{"formula": "O-vacancy defect with both H and F introduced, close to the am-SiO₂/am-InGaZnO₄ interface in model 2", "case": "2.3 Å into the amorphous InGaZnO4 from interface 1", "xc": "HSE", "remark": "one site in one model", "net spin moment (charge state +2) [μB]": 0.00}